silver aluminium oxide (AgAlO2) (space group Pna2_1, No. 33), point defect Rh_Ag, 1 in every 8 substituted by DFT-r2SCAN → net spin magnetic moment per cell 2.011 μ_B, maximum spin magnetic moment on a single atom 1.552 μ_B
Pb8Sn2S8TeSe (space group Amm2) by DFT-HSE06 → ΔEf -0.5 eV atom⁻¹
Nb-V compound Nb3V (space group Fm-3m, No. 225), (110) facet, film thickness 4.5 Å by DFT-PBEsol → specific surface energy 2.3 J/m2
La3Mo2WN6 (space group C2/m) by rev-vdW-DF2 (remark: doubtful: it includes the strain energy of another functional's geometry) → ΔEf -1.2 eV atom⁻¹
Ta-W-Al compound TaWAl6 (space group Cmmm, No. 65) by PET-OMAD-S (machine-learned potential) → volume 15 Å³/atom
ordered In0.2Al0.8P0.4As0.6 (space group I-4m2, No. 119) by DFT-r2SCAN → unit-cell parameter a 4.012 Å, c 28.45 Å
yttrium disulfide (YS2) (space group P2_1/c, No. 14), (001) facet, film thickness 7.7 Å by TM → ionization energy 6.3 eV
TiFe2In (space group P4/mmm), (110) surface, 6.4 Å film by DFT-PBEsol (remark: doubtful) → net magnetization 0.7 Bohr magnetons per atom
Y7Pt2Se2 (yttrium platinum selenide) (space group Imm2, No. 44), (010) facet, film thickness 7.5 Å by HSE12 (remark: doubtful: it includes the strain energy of another functional's geometry) → specific surface energy 1.5 J/m2
CaBiO3 (calcium bismuth oxide) (space group P2_1/c, No. 14) by DFT-HSE06 → minimum nearest-neighbour distance 2.083 Å
Mg-Pt-Al compound Mg3Pt3Al2 (space group P6_3/mcm, No. 193), point defect V_Al⁰, periodic cell with 32 atoms by DFT-PBEsol → electronic DOS in a window of about ±0.4 eV centered on the Fermi energy 0.403 states/eV per atom
(101) scheelite calcium wolframate surface, film thickness 4.7 Å by DFT-HSE06 → ionization energy 8.4 eV